{"formula": "Hf-La-O-N glass (cation ratio Hf:La = 59:41, N/(N+O) = 0.29)", "xc": "r²SCAN+rVV10", "remark": "a learned potential made the glass; this method failed its lab check; its conductivities tend to be low", "AF thermal conductivity at 100 K [W/m-K]": 0.404, "AF thermal conductivity at 150 K [W/m-K]": 0.530, "AF thermal conductivity at 200 K [W/m-K]": 0.620, "AF thermal conductivity at 250 K [W/m-K]": 0.683, "AF thermal conductivity at 400 K [W/m-K]": 0.779, "AF thermal conductivity at 500 K [W/m-K]": 0.808}
{"formula": "amorphous Zn79Al21 oxide", "xc": "r²SCAN+rVV10", "remark": "a learned potential made the glass", "ρ [g/cm³]": 4.917, "elastic modulus [GPa]": 97.477, "mean cationic coordination number ⟨CN⟩": 4.126, "average bond length d_avg [Å]": 1.938, "formation energy per atom (E_form) [eV atom⁻¹]": -1.947}
{"formula": "amorphous Sn41In39Zn20 oxide", "xc": "DFT-r2SCAN", "remark": "a learned potential made the glass", "zero-frequency dielectric constant": 16.501}
{"formula": "amorphous MgAl2O4", "case": "interstitial O, mean over sites", "xc": "DFT-HSE06", "remark": "this method missed its lab check; a learned potential made the glass; only 3 of 6 sites gave a value", "vertical charge transition level above the VBM, charge -2 to -1 [eV]": 0.46, "vertical (Franck–Condon) -2 → -1 transition level below the CBM [eV]": 4.72}
{"formula": "Ta0.65La0.17Hf0.1Bi0.08Ox glass", "xc": "r²SCAN+rVV10", "remark": "a learned potential made the glass", "ρ [g/cm³]": 7.782, "elastic modulus [GPa]": 84.338, "mean cationic coordination number ⟨CN⟩": 6.027, "average bond length d_avg [Å]": 2.128, "formation energy per atom (E_form) [eV atom⁻¹]": -3.133}
{"formula": "Ga0.75Ge0.25Ox glass", "xc": "r²SCAN+rVV10", "remark": "a learned potential made the glass", "ρ [g/cm³]": 4.98}
{"formula": "Ta0.68Zr0.18Al0.14Ox glass", "xc": "r²SCAN+rVV10", "remark": "a learned potential made the glass; this method failed its lab check; its conductivities tend to be low", "AF thermal conductivity at 100 K [W/m-K]": 0.376, "AF thermal conductivity at 150 K [W/m-K]": 0.511, "AF thermal conductivity at 200 K [W/m-K]": 0.610, "AF thermal conductivity at 250 K [W/m-K]": 0.684, "AF thermal conductivity at 400 K [W/m-K]": 0.812, "AF thermal conductivity at 500 K [W/m-K]": 0.855}
{"formula": "Si0.56La0.36Ti0.08Ox glass", "xc": "r²SCAN+rVV10", "remark": "a learned potential made the glass; this method failed its lab check; its conductivities tend to be low", "AF thermal conductivity at 600 K [W/m-K]": 0.754}
{"formula": "Si0.67La0.33Ox glass", "xc": "a learned potential", "ρ [g/cm³]": 3.705, "atomic density (N) [atoms/nm³]": 67.283, "mean cationic coordination number": 4.992}
{"formula": "amorphous Ta52Al28Ti20 oxide", "xc": "DFT-r2SCAN", "remark": "a learned potential made the glass", "zero-frequency dielectric constant": 15.843}
{"formula": "silicon-nitrogen-oxygen glass (40 at.% Si, 40 at.% N and 20 at.% O)", "case": "Ir on the Si site (IrSi), averaged over sites, Fermi level at the valence band maximum, referenced to fcc Ir and bulk elemental Si", "xc": "DFT-r2SCAN", "remark": "the same calculation in HSE06 failed its lab check in oxides; a learned potential made the glass", "defect formation energy E_f in the +1 charge state [eV]": 6.59, "defect formation energy E_f in the 0 charge state [eV]": 7.01, "defect formation energy E_f in the -1 charge state [eV]": 8.55, "defect formation energy E_f in the -2 charge state [eV]": 11.17}
{"formula": "Hf0.62Nb0.38Ox glass", "xc": "r²SCAN+rVV10", "remark": "a learned potential made the glass", "harmonic cV at 500 K [J g⁻¹ K⁻¹]": 0.390, "harmonic cV at 600 K [J g⁻¹ K⁻¹]": 0.404}